Calculated properties

When one Pd atom on free-standing pristine monolayer 1T-PtSe2 is calculated with rev-vdW-DF2 on r2SCAN+rVV10 geometries (remark: the same calculation in r2SCAN+rVV10 missed its lab check), the binding energy at the most stable site, relative to the free atom (positive = bound) is 2.43 eV.
When the layered Ruddlesden-Popper perovskite Sr5Ti4O13 (film orientation: (001), biaxial strain: +0.5%, space group: Cc, No. 9) is calculated with DFT (PBEsol) (remark: not checked against measurements), the theoretical band-gap energy is 1.84 eV.